Simulation summary

We ran LDA on Sb2SeSI2 in Pmc21, No. 26 (remark: doubtful: it includes the strain energy of another functional's geometry) and found that its energy of mixing from SbSeI and SbSI in the Pnma structure is 3.963 meV/atom.
We ran PBEsol+D3 on Mg2CdZnO4 in P3m1, No. 156 (remark: doubtful: it includes the strain energy of another functional's geometry) and found that its formation energy is -2.0 eV per atom.
We ran PET-OMAD-S (machine-learned potential) on the neutral point defect Hf(Al) in Hf2AuAl3 in R-3m, No. 166 (24-atom cell, from the pure elements) and found that its formation energy is 1.3 eV.
We ran PBEsol on a L12 AuPd3(111) slab (4.5 Å film) and found that its work function is 5.4 eV.